transition-state theory on optB88-vdW//r²SCAN+rVV10 (no better than guessing on published processes) run on bare W(110) vs. amorphous Si₃N₄, NH₂ and NH densities 4.3 and 4.3 nm⁻², initial uptake of MoCl5 after the inhibitor trimethoxy(phenyl)silane (100 Pa; a layer with a one-molecule gap in each cell wherever it stays), p_precursor = 10 Pa (remark: r2SCAN+rVV10 missed its lab check on sticking probabilities; first steps on ideal surfaces, not a film's selectivity; one patch of a glass that a learned potential made; the slab has a lower form; this approach missed its lab check on selectivity; uptake on Si3N4 may be too high; uptake on W(110) may be too high) finished: log10 of the uptake rate ratio of W(110) to Si₃N₄ at 250 °C = 0.0, log10 of the uptake rate ratio of W(110) to Si₃N₄ at 400 °C = 0.0, log10 of the uptake rate ratio of W(110) to Si₃N₄ at 550 °C = 0.4
r2SCAN run on coincidence interface of Si-terminated NiSi2(111) with Si-terminated 3C-SiC(111), surface cell ratio 9:13, misorientation 13.9°, ε1 = 2.9% and ε2 = 2.9% in SiC (remark: this method missed its lab check; an idealized interface; its electronic or magnetic state is unsure) finished: adhesion work = 2.63 J/m2, W_sep (each side retains its interfacial atoms) = 2.63 J/m2
harmonic transition-state theory on optB88-vdW//rev-vdW-DF2 run on SiH₂CH₃* → SiHCH₃* + H* on the Si-terminated tetragonal WSi₂(112) surface (remark: the same calculation in rev-vdW-DF2 missed its lab check on barriers; the saddle has no imaginary mode on a rigid slab) finished: log10 k_f(200 °C) in s⁻¹ = 8.1, log10 k_f(300 °C) in s⁻¹ = 8.7, log10 k_f(400 °C) in s⁻¹ = 9.1, log10 k_b (s⁻¹ per site, unit coverages) at 300 °C = 6.6
r2SCAN run on InGaZnO₄ (P2/m), O vacancy adjacent to H in an interstitial position (V_O–Hᵢ), Ga and Zn ordered in rows, charge +1, Cs symmetry, local vibrational mode: the 2nd highest of 3 finished: KE(defect H)/KE(mode) = 0.97
LDA run on monoclinic P21/c ZrO₂ doped with 12.5% Si on the cation sites, fully relaxed, single Zr₂₈Si₄O₆₄ SQS (remark: not checked against measurements; the monoclinic phase is strongly distorted; a more distorted form of the stress-free monoclinic phase is lower) finished: shortest edge length of the pseudo-cubic unit cell = 5.036 angstrom, middle pseudocubic lattice parameter = 5.046 angstrom, longest pseudocubic lattice parameter = 5.279 angstrom
rev-vdW-DF2//r²SCAN+rVV10 run on Cu(111) (clean surface), reaction C2H5* + H2O → C2H6 + OH* at a full inhibitor layer of iodoethane (bound by EtI → C2H5* + I*; 2.7 per nm²), 1.48 nm² surface unit cell (remark: r2SCAN+rVV10 missed its lab check on layers' densities and losses) finished: ΔE‡ (from the adsorbed state) = 0.51 eV, TS energy relative to separated reactants = 0.49 eV, reaction energy to the adsorbed products, relative to the separated reactants = -1.10 eV, E(separated products) − E(separated reactants) = -0.79 eV, by-product desorption energy = 0.31 eV
r2SCAN run on Ag at the symmetric [12̄10] tilt grain boundary with (101̄1) boundary plane in hcp Ru, area per solute atom of 0.66 nm² (remark: this method missed its lab check) finished: energy change on moving the solute from a substitutional site in bulk Ru to the most stable segregation site = -0.32 eV
ωB97X-D3(BJ) run on gaseous SnH3(OSiMe3)⁺, doublet, cation of: trihydrido(trimethylsiloxo)tin finished: Hirshfeld charge on Sn = 0.61 e, stockholder (Hirshfeld) charge on each H atom attached solely to the central Sn = -0.05 e, Hirshfeld charge on the trimethylsiloxo ligand = 0.54 e, Hirshfeld ρ_s(Sn) = 0.00, Hirshfeld ρ_s per terminal H at the central Sn = 0, Hirshfeld spin population on the trimethylsiloxo ligand = 0.99
RPBE on r²SCAN geometries run on β-Si₃N₄(0001) surface with 6.0 OH/nm² and 6.0 NH/nm², recoil ejection of NH from the surface, COM kick to NH along the outward normal, 2 N-Si bonds to slab, group's N at depth 1.35 Å from topmost atom, A_cell = 1.50 nm², T = 0 K (remark: not checked against measurements) finished: ΔE for removal of neutral NH to infinity (all atoms frozen) = 6.78 eV
harmonic transition-state theory on rev-vdW-DF2 run on the reaction CH3C(CH2)CH2* → tmm* + H* on Ru/Si-terminated CsCl-type RuSi(110), tmm: trimethylenemethane (remark: this method missed its lab check on barriers) finished: log10 k_f(200 °C) in s⁻¹ = 1.9, log10 k_f(300 °C) in s⁻¹ = 3.8, log10 k_f(400 °C) in s⁻¹ = 5.1, log10 k_b (s⁻¹ per site, unit coverages) at 300 °C = 6.9
r²SCAN+rVV10 run on bare W(110) slab, surface W atom (bonded to 10 W, and to N of the adsorbate; 0.1 Å above the adsorbate-free surface's top heavy atom) beside intact adsorbed aniline, at a coverage of 0.88/nm² finished: shortest W–W bond = 2.74 angstrom, largest bonded W–W distance = 3.19 angstrom, W–N bond length to the adsorbate = 2.28 angstrom
r²SCAN+rVV10 run on perovskite SrTiO3 with 1 Ti for Sr and 1 Sr vacancy in 8 formula units, lowest arrangement found, stress-free, space group P1, pseudocubic axes a ≤ b ≤ c (remark: this method missed its lab check; functionals give different space groups; the cell is polar, so this may be a frozen ferroelectric's response; omits the quantum motion that keeps real SrTiO3 non-polar) finished: soft-mode wavenumber along a = 79 cm⁻¹, soft-mode wavenumber along b = 228 cm⁻¹, frequency of the soft mode polarized along c = 79 cm⁻¹, ratio of the soft-mode dielectric strength to the ionic permittivity along a = 0.43, fractional soft-mode contribution to ε_ion along b = 0.44, c-axis soft-mode contribution normalized to the c-axis ionic dielectric constant = 0.12
r²SCAN on r²SCAN+rVV10 geometries run on amorphous SiO2 with 4.1 OH per nm², adsorbed product of the step O-H* + Si2H6 → O-SiH3* + SiH4, coverage 0.69 per nm² (remark: one small patch, and a learned potential made the glass; the surface is metastable, as it has a lower form; the product may have lower forms) finished: ΔE_vac relative to the adsorbate-free surface = 0.06 eV
LDA + Kubo-Greenwood on PBEsol geometries run on CoSi₂ (Fm3̄m), randomly distributed Si vacancies, Si-site fraction 18%, overall site fraction 12.1/100, no phonons, direction-averaged (remark: not checked against measurements; the lattice partly rebuilt itself on relaxing; a cell changed shape, which a film might not allow; not fully relaxed) finished: residual resistivity ρ_0 = 261 μΩ·cm, ratio of residual resistivity ρ_0 to defect content = 22 μΩ cm per % of sites
r2SCAN run on HfZrO4 (Pc), Mn on Hf's site, an ordered alloy, in its lowest form at each charge (remark: the supercell may bias an open shell's anisotropy; not checked against measurements) finished: lowest eigenvalue of the elastic dipole tensor in charge state 0 (positive for lattice expansion) = -10.3 eV, middle principal value of the elastic dipole tensor P_ij at q = 0 (positive = expands the crystal) = -5.1 eV, maximum eigenvalue of the elastic dipole tensor P_ij for q = 0 (positive = expansive) = 2.8 eV
r2SCAN run on In-Ga-O in the amorphous phase (In:Ga at. ratio 1:2), Ga atom (bonded to 4 O; 3.08 Å from the defect) at interstitial H (charge -1; as H on metal; nearest metals Ga at 1.5 Å, Ga at 2.2 Å, Ga at 2.8 Å, Ga at 3.1 Å and Ga at 3.7 Å) (remark: not checked against measurements; a learned potential made the glass; usually not the lowest form at this charge; includes a lasting rearrangement of the glass; without the cell's charged background, about 0.2 eV higher per unit of positive charge; with the core hole its sign may differ) finished: Ga 1s binding energy shift in the initial-state approximation, relative to the Ga mean in the pristine film = -0.26 eV, initial-state chemical shift of the Ga 1s XPS binding energy from the same atom's defect-free value = -0.11 eV
r2SCAN run on interstitial Zn in a-SiCN:H with 21 at.% H, charge state 0, averaged over the lowest-energy site in each cell (remark: not checked against measurements; the glass is a bond-switching model; the guest binds to a flaw of the glass in some cells) finished: solution energy relative to bulk Zn = -0.21 eV, incorporation energy relative to an isolated Zn atom = -1.69 eV
ωB97M-V//ωB97X-D3(BJ) run on gaseous O2, name: oxygen (remark: the singlet is spin-contaminated, so the true gap is probably about twice this) finished: singlet–triplet splitting ΔE_ST (singlet minus triplet, no ZPE) = 0.54 eV
ωB97M-V//ωB97X-D3(BJ) run on the gas-phase dissociation Ta(NEt)F3 → Ta(NEt)F2 + F (remark: not checked against measurements) finished: BDE at 0 K = 6.48 eV
B3LYP-D4/C-PCM with no outer waters run on aqueous [Zr(O₂)(OH)₃(H₂O)]⁻ ion, roughly trigonal prismatic, singlet, ligand bound by 2 O; ligand, in any protonation state: peroxide finished: d(Zr–O_ligand) = 2.055 angstrom, shortest bond distance r(Zr–OH) = 2.058 angstrom, longest Zr–O(hydroxo) distance = 2.068 angstrom, Zr–OH2 bond length = 2.414 angstrom
BEEF-vdW on rescaled rev-vdW-DF2 geometries run on one P atom replacing one Al atom 5.8 Å under the Al-terminated (100) face of RuAl (remark: the same calculation in rev-vdW-DF2 missed its lab check on pure metals) finished: E_subst for P replacing Al, with μ(P) = E(PH₃, gas) − (3/2)E(H₂, gas) and μ(Al) = E(solid Al) per atom = -0.19 eV
r²SCAN+rVV10 run on polar orthorhombic (Pca21) ZrO2 with Mg on 3.12% of the cation sites and compensating vacancies on 1.56% of the O sites, stress-free, one quasi-random Zr31MgO63 cell, uniform polarization reversal with oxygen crossing the cation planes, through Pbcm (remark: not checked against measurements) finished: transition-state energy for polarization switching, relative to the initial polar state = 124.9 meV per formula unit, total energy change on polarization reversal with the dopant configuration frozen = 0.0 meV per formula unit, switched charge density along c divided by two (P_s) = 65.6 μC/cm2
r²SCAN (VASP) run on GaSb (F-43m), Be on Ga's site at the antiphase boundary on (110), charge -1 (remark: not checked against measurements) finished: E_seg at the site nearest the fault plane, negative for binding = 0.196 eV, minimum segregation energy among sites near the fault, negative if attractive = -0.014 eV
RPBE//r²SCAN+rVV10 run on clean GaAs (111)B substrate with the (2×2) surface structure, reaction AsH3(g) → AsH2* + H* (dissociative adsorption) at two atoms of one trimer (bare As and bare As), surface cell area 1.66 nm² (remark: not checked against measurements) finished: E_ads before reaction (negative = bound) = 0.12 eV, reaction energy relative to the separated reactants = 0.35 eV
r²SCAN on HSE06 geometries run on wurtzite GaN (P63mc), interstitial Fe, charge +2, spin 2, about Cs symmetry, nucleus: Ga with 4 N at 1.85 to 2.07 Å and 1 Fe at 2.40 Å, 2.4 Å from the atom with the most spin, mean of 2 alike (remark: the isotropic part lacks core polarization; in a test radical the isotropic part was over 25% off the all-electron value) finished: A_iso(⁶⁹Ga) = -19.5 MHz, axial hyperfine coupling constant b of ⁶⁹Ga (with A∥ = a + 2b) = 0.97 MHz
optB88-vdW//PBE0-D3(BJ) run on gas-phase reaction HfF3 → HfF2 + F (remark: not checked against measurements) finished: molar enthalpy of reaction at 298 K = 666.7 kJ mol⁻¹
RPBE//rev-vdW-DF2 run on dissociation of adsorbed BCl₃ into adsorbed BCl₂ and Cl on Co(0001) finished: E_TS − E_IS, with the adsorbed reactant as initial state = 0.08 eV, apparent activation barrier, referenced to the gas-phase reactant = 0.14 eV
LAK on r²SCAN geometries run on amorphous indium gallium zinc oxide with an atomic ratio of In:Ga:Zn = 3:1:2, O atom (bonded to 2 In and 1 Zn; 3.32 Å from the defect) at interstitial H (charge -1; as a hydroxyl; nearest metals Zn at 2.3 Å, Ga at 2.4 Å, Zn at 2.7 Å, In at 2.8 Å and Ga at 2.8 Å) (remark: such values missed their lab check; a learned potential made the glass; it may ionize in a larger cell; metals trap two of the electrons, and in HSE06 such forms are almost never as stable as charge +1; includes a lasting rearrangement of the glass) finished: oxygen-17 quadrupolar coupling C_Q = 4.96 MHz
rev-vdW-DF2 with HSE06 band edges run on Al₇BN₈ (Cm), C in an interstitial position (Cᵢ), ordered alloy, elemental reference states for all atomic chemical potentials (remark: a lower state may be missing; not checked against measurements) finished: formation energy with the Fermi level at midgap = 4.11 eV, most stable charge state with the Fermi level at midgap = 0.00 e
LAK with a full core hole on r²SCAN geometries run on amorphous indium gallium zinc oxide with an atomic ratio of In:Ga:Zn = 10:1:1, O atom (neighbours In at 2.17 Å (which has 6 O), In at 2.23 Å (6 O), In at 2.23 Å (6 O), In at 2.28 Å (5 O)), quenched structure 1, no defects, broadening of 1 eV, energy axis shifted so the ZnO peak matches experiment (remark: not checked against measurements; a learned potential made the glass) finished: O K-edge XAS peak cross-section (1st of 2 peaks) = 1.13 Mb, σ_abs at O K-edge peak 2 of 2 = 0.92 Mb
r²SCAN+rVV10 run on antipolar orthorhombic (Pbca) ZrO2 with Pb on 3.12% of the cation sites and compensating vacancies on 1.56% of the O sites, stress-free, one quasi-random Zr31PbO63 cell finished: volume/cation = 33.84 Å^3
G0W0 from r²SCAN + r²SCAN relaxation energies run on monoclinic ZrO2 (P21/c), Ce on Zr's site (remark: less sure for a partly filled d or f shell; the host's gap may be too narrow; not converged with the cell's size; not checked against measurements) finished: (-/0) level relative to the valence band maximum = 3.65 eV